DFT results

formula  symmetry  case  theory  remark  result
amorphous In-Ga-Zn oxide (In:Ga:Zn = 2:1:2)  -  mean spectrum of 8 random O atoms, defect-free, quenched sample 5, 1 eV broadening, energy scale calibrated to ZnO's measured peak  r2SCAN with half a core hole  such values missed their lab check; a learned potential made the glass  onset energy of the oxygen K-edge NEXAFS spectrum at the 0.25 Mb level 531.74 eV; O K-edge XAS centroid (528–548 eV) 538.72 eV; photon energy hν of the single maximum in the O K-edge photoabsorption cross-section 535.8 eV
vacancy-compensated Hf-doped zinc-blende Zn0.67Mg0.33O (Hf on 4.17% and vacancies on 4.17% of cation sites)  -  fully relaxed Zn28Mg16Hf2O48 supercell, one special quasi-random structure  r2SCAN+rVV10  -  volume per cation 23.39 Å^3
InGaZnO4 (R3m) doped with silicon to 4.9×10²⁰ atoms/cm³ (4% of the zinc sites)  -  Ga and Zn on separate crystal planes, periodically arranged neutral dopants, cell fixed to the undoped r2SCAN one, site point group m, spin-orbit interaction omitted  TASK on r2SCAN geometries  not checked against measurements  electron Fermi energy (EF − Ec) with the donors replaced by host atoms and their electrons compensated by jellium 1.061 eV
M-phase (P21/c) Hf0.5Zr0.5O2 (001) film with 6 layers of metal ions and vacuum on both sides  -  Hf and Zr alternating by plane, 2×1 in-plane cell, bare surfaces, substitutional La on Hf (2) and O vacancies (1) per 53 Å² cell, dopants in the middle of the film  r2SCAN+rVV10  not checked against measurements; the k-mesh can miss a band edge  ionisation energy at the face with the higher vacuum level before doping 7.59 eV; surface ionization energy, face with the lower undoped-film vacuum level 7.35 eV; χ, face with the higher vacuum level pre-doping 3.96 eV; EA at the face with the lower vacuum level prior to doping 3.72 eV; calculated bandgap (counting any surface states) 3.63 eV
(110) face of bare molybdenum  -  ordered monolayer of the sulfonic acid C6H6O3S (R-SO3H → RSO3* + ½ H2, R = phenyl)  r2SCAN+rVV10 on rev-vdW-DF2 geometries  not checked against measurements; a small difference, which magnifies errors  differential reaction energy per molecule from 3.58 to 4.09 molecules/nm² (negative = favorable) -4.0 eV; differential reaction energy per molecule from 4.09 to 4.77 molecules/nm² (negative = favorable) -3.6 eV
fluorinated (-111) surface of monoclinic HfO2 with 18.3 F atoms per nm²  -  top Hf atom (originally bonded to 6 F; already out on the surface, 6.3 Å from its lattice site) carrying 4 tfac (the surface has 4 F fewer; tfac = trifluoroacetylacetonate), after surface restructuring, in a cell of 1.31 nm²  r2SCAN+rVV10  crowded by its periodic images; includes a rearrangement of the surface; the surface has many rebuilt forms, and lower ones may exist; the surface is metastable, as it has a lower form  QTAIM charge of the Hf atom 2.81 e; total ligand charge by Bader partitioning -2.58 e; outward relaxation of the Hf atom 0.46 Å; length of the shortest bond between Hf and a surface atom 2.10 Å; residual coordination number of the Hf atom to the surface 1
the aqueous cleavage of the Si-Si bond of SiH3-SiH3 (a cluster model of silicon) by OH⁻  -  6 further explicit waters, etchant at 1 mol/L, associative path  LC-ωPBE-D3(BJ)/SMD//B3LYP-D4  this method missed its lab check  free energy of the product complex with respect to the isolated reactants at 25 °C -69.2 kJ/mol
alpha-Al2O3  R-3c, no. 167  F on the O site next to Cl on the O site, lowest-energy configuration for each charge state  DD-r2SCAN  not checked against measurements  defect relaxation volume in charge state -2 at EF = E_VBM 27.4 Å^3; relaxation volume in charge state -2 with the Fermi level at the conduction band minimum 11.3 Å^3; strain derivative of the defect formation energy, dE_f/dε, for biaxial tension in the (001) plane, q = -2, EF at the VBM -1057 meV/%; strain sensitivity of the defect formation energy under [100] uniaxial tensile stress, signed minimum over orientations (q = -2, Fermi level at VBM) -493 meV/%; formation energy change per unit tensile strain under [100] uniaxial stress, highest value over orientations, q = -2, EF at the valence band maximum -228 meV/%